First-principles data

Mg2AlNbO6 [R3], Au substituting for Mg (site 1 of 2), 25% Au / DFT-PBEsol / net spin moment of the cell 1 μB / largest spin moment on one atom 0.462 μB
GaAs [Cmc2_1], neutral arsenic vacancy, 32-atom supercell at +1% equibiaxial strain parallel to (10-10), As-rich growth conditions / PBEsol+D3 (remark: doubtful: it includes the strain energy of another functional's geometry) / formation energy 3.19 eV
RhAsI, 2D form / DFT-PBEsol / lattice constant a 3.776 Å / mean distance to the nearest neighbour 2.538 Å / height between the outermost atoms 2.779 Å / mean distance from Rh to its 3 nearest neighbours 2.407 Å
niccolite (NiAs) / DFT-PBEsol / density of states within about 0.4 eV of the Fermi level 0.596 states/eV per atom